{"compound": "Ge3(BO3)2", "space_group": "R-3c", "method": "DD-r2SCANH with spin-orbit coupling", "excess of the least direct gap over the band gap by DD-r2SCANH [eV]": 0.09}
{"compound": "beta-TaON", "space_group": "P21/c", "method": "DD-r2SCANH with spin-orbit coupling", "excess of the least direct gap over the band gap by DD-r2SCANH [eV]": 0.22}
{"compound": "K2MgC2O6", "space_group": "R-3m, #166", "method": "DD-r2SCANH", "excess of the least direct gap over the band gap by DD-r2SCANH [eV]": 0.00}
{"compound": "Ca4ICl3F4", "space_group": "P4mm", "method": "DD-r2SCANH with spin-orbit coupling", "excess of the least direct gap over the band gap by DD-r2SCANH [eV]": 0.04}
{"compound": "scheelite-type ReNaO4", "method": "DD-r2SCANH with spin-orbit coupling", "excess of the least direct gap over the band gap by DD-r2SCANH [eV]": 0.00}
{"compound": "TaTe2O6Cl", "space_group": "R-3m, #166", "method": "DD-r2SCANH with spin-orbit coupling", "excess of the least direct gap over the band gap by DD-r2SCANH [eV]": 0.00}
{"compound": "GaSbO4", "space_group": "I41md, #109", "method": "DD-r2SCANH with spin-orbit coupling", "excess of the least direct gap over the band gap by DD-r2SCANH [eV]": 0.00}
{"compound": "Na2Ca5I12", "space_group": "C2/m", "method": "DD-r2SCANH with spin-orbit coupling", "excess of the least direct gap over the band gap by DD-r2SCANH [eV]": 0.00}
{"compound": "α-Cu2BaS2", "method": "DD-r2SCANH with spin-orbit coupling", "excess of the least direct gap over the band gap by DD-r2SCANH [eV]": 0.00}
{"compound": "CuCsO2", "space_group": "Immm, #71", "method": "DD-r2SCANH with spin-orbit coupling", "excess of the least direct gap over the band gap by DD-r2SCANH [eV]": 0.30}
{"compound": "PbSr3Se2S2", "space_group": "I4/mmm, #139", "method": "DD-r2SCANH with spin-orbit coupling", "excess of the least direct gap over the band gap by DD-r2SCANH [eV]": 0.00}
{"compound": "RhLiRb2Br6", "space_group": "P-3m1, #164", "method": "DD-r2SCANH with spin-orbit coupling", "excess of the least direct gap over the band gap by DD-r2SCANH [eV]": 0.06}